| Formula | Case | Functional | Remark | Shortest bond from adsorbate Ru to surface Ti [Å] | Shortest bond from adsorbate C to surface Ti [Å] | Largest change in Ru-C bond length on adsorption [Å] |
|---|---|---|---|---|---|---|
| (2,4-dimethylpentadienyl)(ethylcyclopentadienyl)ruthenium adsorbed on TiN(111), with a full layer of O in the places of the next N | coverage 1.08 per nm², intact | r²SCAN+rVV10 | an idealized termination; a bond of the surface opens | 2.78 | 2.63 | 0.058 |